DFT results

With DFT-r2SCAN, we obtain for In8 Mg3 Sr3 (No. 71) a Drude plasma frequency of 3.56 eV, an rms Fermi velocity ⟨v_F²⟩^(1/2) of 6.38 ×10⁵ m/s, a bulk resistivity × electron mean free path of 26.4 ×10⁻¹⁶ Ω m², a smallest intraband plasma frequency of 2.84 eV, a ħω_p (max) of 4.12 eV and a resistivity–mean free path product along the best axis of 22.1 ×10⁻¹⁶ Ω m². Calculations on Ti (No. 194) with DFT-r2SCAN yield a Drude plasma frequency of 3.86 eV, an rms Fermi velocity ⟨v_F²⟩^(1/2) of 2.88 ×10⁵ m/s, a bulk resistivity × electron mean free path of 9.98 ×10⁻¹⁶ Ω m², a smallest intraband plasma frequency of 3.75 eV, a ħω_p (max) of 3.91 eV and a resistivity–mean free path product along the best axis of 9.90 ×10⁻¹⁶ Ω m². With DFT-r2SCAN, we obtain for BaSrAuGa (Amm2) a Drude plasma frequency of 3.07 eV, an rms Fermi velocity ⟨v_F²⟩^(1/2) of 3.86 ×10⁵ m/s, a bulk resistivity × electron mean free path of 23.0 ×10⁻¹⁶ Ω m², a smallest intraband plasma frequency of 1.80 eV, a ħω_p (max) of 4.12 eV and a resistivity–mean free path product along the best axis of 15.1 ×10⁻¹⁶ Ω m². Calculations on Ag1 Cu1 Pd4 (No. 123) with DFT-r2SCAN yield a Drude plasma frequency of 5.70 eV, an rms Fermi velocity ⟨v_F²⟩^(1/2) of 4.52 ×10⁵ m/s, a bulk resistivity × electron mean free path of 8.71 ×10⁻¹⁶ Ω m², a smallest intraband plasma frequency of 4.85 eV, a ħω_p (max) of 6.08 eV and a resistivity–mean free path product along the best axis of 7.44 ×10⁻¹⁶ Ω m². With DFT-r2SCAN, we obtain for NbV4Ni4P4 (I4/m) a Drude plasma frequency of 1.94 eV, an rms Fermi velocity ⟨v_F²⟩^(1/2) of 1.79 ×10⁵ m/s, a bulk resistivity × electron mean free path of 24.5 ×10⁻¹⁶ Ω m², a smallest intraband plasma frequency of 1.92 eV, a ħω_p (max) of 1.98 eV and a resistivity–mean free path product along the best axis of 23.2 ×10⁻¹⁶ Ω m². Calculations on Ba1 Cd4 Pt2 (No. 136) with DFT-r2SCAN yield a Drude plasma frequency of 4.76 eV, an rms Fermi velocity ⟨v_F²⟩^(1/2) of 7.87 ×10⁵ m/s, a bulk resistivity × electron mean free path of 18.0 ×10⁻¹⁶ Ω m², a smallest intraband plasma frequency of 4.36 eV, a ħω_p (max) of 5.49 eV and a resistivity–mean free path product along the best axis of 13.4 ×10⁻¹⁶ Ω m². Calculations on Ba2NiPd3Sb4 (P-4m2) with DFT-r2SCAN yield a Drude plasma frequency of 3.76 eV, an rms Fermi velocity ⟨v_F²⟩^(1/2) of 4.69 ×10⁵ m/s, a bulk resistivity × electron mean free path of 18.1 ×10⁻¹⁶ Ω m², a smallest intraband plasma frequency of 1.53 eV, a ħω_p (max) of 4.47 eV and a resistivity–mean free path product along the best axis of 13.1 ×10⁻¹⁶ Ω m². Calculations on Ni1 Sn1 Te1 (No. 29) with DFT-r2SCAN yield a Drude plasma frequency of 1.57 eV, an rms Fermi velocity ⟨v_F²⟩^(1/2) of 3.01 ×10⁵ m/s, a bulk resistivity × electron mean free path of 64.3 ×10⁻¹⁶ Ω m², a smallest intraband plasma frequency of 1.26 eV, a ħω_p (max) of 1.77 eV and a resistivity–mean free path product along the best axis of 51.5 ×10⁻¹⁶ Ω m². With r2SCAN+rVV10, we obtain for Eu2 S4 Sn1 (No. 55) a Drude plasma frequency of 1.21 eV, an rms Fermi velocity ⟨v_F²⟩^(1/2) of 1.46 ×10⁵ m/s, a bulk resistivity × electron mean free path of 75.4 ×10⁻¹⁶ Ω m², a smallest intraband plasma frequency of 0.98 eV, a ħω_p (max) of 1.32 eV and a resistivity–mean free path product along the best axis of 51.8 ×10⁻¹⁶ Ω m². With DFT-r2SCAN, we obtain for Tb2Cr2C3 (C2/m) a Drude plasma frequency of 2.11 eV, an rms Fermi velocity ⟨v_F²⟩^(1/2) of 2.35 ×10⁵ m/s, a bulk resistivity × electron mean free path of 27.1 ×10⁻¹⁶ Ω m², a smallest intraband plasma frequency of 1.54 eV, a ħω_p (max) of 2.88 eV and a resistivity–mean free path product along the best axis of 14.9 ×10⁻¹⁶ Ω m². With DFT-r2SCAN, we obtain for Ba1 Ge5 (No. 74) a Drude plasma frequency of 4.84 eV, an rms Fermi velocity ⟨v_F²⟩^(1/2) of 9.63 ×10⁵ m/s, a bulk resistivity × electron mean free path of 21.8 ×10⁻¹⁶ Ω m², a smallest intraband plasma frequency of 1.81 eV, a ħω_p (max) of 7.73 eV and a resistivity–mean free path product along the best axis of 9.03 ×10⁻¹⁶ Ω m². With DFT-r2SCAN, we obtain for TiNbMn (I4mm) a Drude plasma frequency of 4.78 eV, an rms Fermi velocity ⟨v_F²⟩^(1/2) of 3.56 ×10⁵ m/s, a bulk resistivity × electron mean free path of 8.68 ×10⁻¹⁶ Ω m², a smallest intraband plasma frequency of 3.91 eV, a ħω_p (max) of 5.16 eV and a resistivity–mean free path product along the best axis of 7.58 ×10⁻¹⁶ Ω m². Calculations on Ca2 Ge3 Pd1 Pt4 (No. 115) with DFT-r2SCAN yield a Drude plasma frequency of 3.54 eV, an rms Fermi velocity ⟨v_F²⟩^(1/2) of 4.65 ×10⁵ m/s, a bulk resistivity × electron mean free path of 19.8 ×10⁻¹⁶ Ω m², a smallest intraband plasma frequency of 2.92 eV, a ħω_p (max) of 3.81 eV and a resistivity–mean free path product along the best axis of 16.7 ×10⁻¹⁶ Ω m². With DFT-r2SCAN, we obtain for AgAu2Sn4 (C2/m) a Drude plasma frequency of 6.11 eV, an rms Fermi velocity ⟨v_F²⟩^(1/2) of 9.80 ×10⁵ m/s, a bulk resistivity × electron mean free path of 13.7 ×10⁻¹⁶ Ω m², a smallest intraband plasma frequency of 4.80 eV, a ħω_p (max) of 7.13 eV and a resistivity–mean free path product along the best axis of 10.7 ×10⁻¹⁶ Ω m². Calculations on Sr3Ni3Zn (Cmcm) with DFT-r2SCAN yield a Drude plasma frequency of 2.65 eV, an rms Fermi velocity ⟨v_F²⟩^(1/2) of 3.19 ×10⁵ m/s, a bulk resistivity × electron mean free path of 24.4 ×10⁻¹⁶ Ω m², a smallest intraband plasma frequency of 2.30 eV, a ħω_p (max) of 2.86 eV and a resistivity–mean free path product along the best axis of 21.7 ×10⁻¹⁶ Ω m². Calculations on Cu1 Pt1 Ti1 Zn1 (No. 216) with DFT-r2SCAN yield a Drude plasma frequency of 4.16 eV, an rms Fermi velocity ⟨v_F²⟩^(1/2) of 3.67 ×10⁵ m/s and a bulk resistivity × electron mean free path of 10.6 ×10⁻¹⁶ Ω m². Calculations on Al3 Ga1 Sr2 (No. 25) with DFT-r2SCAN yield a Drude plasma frequency of 3.59 eV, an rms Fermi velocity ⟨v_F²⟩^(1/2) of 5.38 ×10⁵ m/s, a bulk resistivity × electron mean free path of 21.8 ×10⁻¹⁶ Ω m², a smallest intraband plasma frequency of 2.77 eV, a ħω_p (max) of 4.02 eV and a resistivity–mean free path product along the best axis of 17.8 ×10⁻¹⁶ Ω m². With DFT-r2SCAN, we obtain for As3 Ca1 Rh6 Sb1 (No. 187) a Drude plasma frequency of 2.80 eV, an rms Fermi velocity ⟨v_F²⟩^(1/2) of 3.24 ×10⁵ m/s, a bulk resistivity × electron mean free path of 21.6 ×10⁻¹⁶ Ω m², a smallest intraband plasma frequency of 2.74 eV, a ħω_p (max) of 2.90 eV and a resistivity–mean free path product along the best axis of 19.2 ×10⁻¹⁶ Ω m². With r2SCAN+rVV10, we obtain for As3 Bi1 (No. 166) a Drude plasma frequency of 2.05 eV, an rms Fermi velocity ⟨v_F²⟩^(1/2) of 5.85 ×10⁵ m/s, a bulk resistivity × electron mean free path of 73.0 ×10⁻¹⁶ Ω m², a smallest intraband plasma frequency of 2.03 eV, a ħω_p (max) of 2.09 eV and a resistivity–mean free path product along the best axis of 71.1 ×10⁻¹⁶ Ω m². With DFT-r2SCAN, we obtain for Al7 Au3 Y1 (No. 167) a Drude plasma frequency of 3.53 eV, an rms Fermi velocity ⟨v_F²⟩^(1/2) of 6.92 ×10⁵ m/s, a bulk resistivity × electron mean free path of 28.8 ×10⁻¹⁶ Ω m², a smallest intraband plasma frequency of 2.11 eV, a ħω_p (max) of 4.06 eV and a resistivity–mean free path product along the best axis of 22.5 ×10⁻¹⁶ Ω m². Calculations on Al1 Ce1 Cu4 (No. 65) with DFT-r2SCAN yield a Drude plasma frequency of 3.81 eV, an rms Fermi velocity ⟨v_F²⟩^(1/2) of 3.67 ×10⁵ m/s, a bulk resistivity × electron mean free path of 13.9 ×10⁻¹⁶ Ω m², a smallest intraband plasma frequency of 3.36 eV, a ħω_p (max) of 4.10 eV and a resistivity–mean free path product along the best axis of 12.7 ×10⁻¹⁶ Ω m². Calculations on Al1 Nb2 Ru3 (No. 65) with DFT-r2SCAN yield a Drude plasma frequency of 3.67 eV, an rms Fermi velocity ⟨v_F²⟩^(1/2) of 3.92 ×10⁵ m/s, a bulk resistivity × electron mean free path of 15.6 ×10⁻¹⁶ Ω m², a smallest intraband plasma frequency of 1.87 eV, a ħω_p (max) of 4.60 eV and a resistivity–mean free path product along the best axis of 10.4 ×10⁻¹⁶ Ω m². With DFT-r2SCAN, we obtain for Al4 Au1 Ge2 Y1 (No. 166) a Drude plasma frequency of 3.92 eV, an rms Fermi velocity ⟨v_F²⟩^(1/2) of 8.00 ×10⁵ m/s, a bulk resistivity × electron mean free path of 26.3 ×10⁻¹⁶ Ω m², a smallest intraband plasma frequency of 2.04 eV, a ħω_p (max) of 4.57 eV and a resistivity–mean free path product along the best axis of 19.2 ×10⁻¹⁶ Ω m². With DFT-r2SCAN, we obtain for Sc5 Se2 Si2 (No. 64) a Drude plasma frequency of 2.01 eV, an rms Fermi velocity ⟨v_F²⟩^(1/2) of 2.27 ×10⁵ m/s, a bulk resistivity × electron mean free path of 30.1 ×10⁻¹⁶ Ω m², a smallest intraband plasma frequency of 1.87 eV, a ħω_p (max) of 2.14 eV and a resistivity–mean free path product along the best axis of 27.1 ×10⁻¹⁶ Ω m². Calculations on MgZn2-type TmTc2 with DFT-r2SCAN yield a Drude plasma frequency of 4.05 eV, an rms Fermi velocity ⟨v_F²⟩^(1/2) of 3.07 ×10⁵ m/s, a bulk resistivity × electron mean free path of 11.0 ×10⁻¹⁶ Ω m², a smallest intraband plasma frequency of 3.73 eV, a ħω_p (max) of 4.20 eV and a resistivity–mean free path product along the best axis of 10.5 ×10⁻¹⁶ Ω m². Calculations on Ca2NiPdSn4 (Amm2) with DFT-r2SCAN yield a Drude plasma frequency of 4.55 eV, an rms Fermi velocity ⟨v_F²⟩^(1/2) of 7.33 ×10⁵ m/s, a bulk resistivity × electron mean free path of 18.1 ×10⁻¹⁶ Ω m², a smallest intraband plasma frequency of 4.46 eV, a ħω_p (max) of 4.69 eV and a resistivity–mean free path product along the best axis of 15.4 ×10⁻¹⁶ Ω m². With DFT-r2SCAN, we obtain for Cu4 Sb4 Sr3 (No. 71) a Drude plasma frequency of 2.30 eV, an rms Fermi velocity ⟨v_F²⟩^(1/2) of 5.70 ×10⁵ m/s, a bulk resistivity × electron mean free path of 55.9 ×10⁻¹⁶ Ω m², a smallest intraband plasma frequency of 0.70 eV, a ħω_p (max) of 3.01 eV and a resistivity–mean free path product along the best axis of 35.3 ×10⁻¹⁶ Ω m². With DFT-r2SCAN, we obtain for Cu2 Pd8 Ti1 (No. 12) a Drude plasma frequency of 3.27 eV, an rms Fermi velocity ⟨v_F²⟩^(1/2) of 3.37 ×10⁵ m/s, a bulk resistivity × electron mean free path of 18.7 ×10⁻¹⁶ Ω m², a smallest intraband plasma frequency of 3.12 eV, a ħω_p (max) of 3.49 eV and a resistivity–mean free path product along the best axis of 17.3 ×10⁻¹⁶ Ω m². With DFT-r2SCAN, we obtain for Mo2 Rh1 Ta3 (No. 65) a Drude plasma frequency of 4.53 eV, an rms Fermi velocity ⟨v_F²⟩^(1/2) of 5.85 ×10⁵ m/s, a bulk resistivity × electron mean free path of 14.7 ×10⁻¹⁶ Ω m², a smallest intraband plasma frequency of 4.29 eV, a ħω_p (max) of 4.70 eV and a resistivity–mean free path product along the best axis of 13.4 ×10⁻¹⁶ Ω m². Calculations on Cu4ZnIn (F-43m) with DFT-r2SCAN yield a Drude plasma frequency of 7.75 eV, an rms Fermi velocity ⟨v_F²⟩^(1/2) of 8.77 ×10⁵ m/s and a bulk resistivity × electron mean free path of 7.84 ×10⁻¹⁶ Ω m². Calculations on Ta5 W3 (No. 123) with DFT-r2SCAN yield a Drude plasma frequency of 6.87 eV, an rms Fermi velocity ⟨v_F²⟩^(1/2) of 6.05 ×10⁵ m/s, a bulk resistivity × electron mean free path of 6.72 ×10⁻¹⁶ Ω m², a smallest intraband plasma frequency of 5.50 eV, a ħω_p (max) of 7.46 eV and a resistivity–mean free path product along the best axis of 5.55 ×10⁻¹⁶ Ω m². Calculations on C2 Ga3 N1 Zr6 (No. 12) with DFT-r2SCAN yield a Drude plasma frequency of 3.36 eV, an rms Fermi velocity ⟨v_F²⟩^(1/2) of 5.66 ×10⁵ m/s, a bulk resistivity × electron mean free path of 25.6 ×10⁻¹⁶ Ω m², a smallest intraband plasma frequency of 1.62 eV, a ħω_p (max) of 3.97 eV and a resistivity–mean free path product along the best axis of 18.6 ×10⁻¹⁶ Ω m².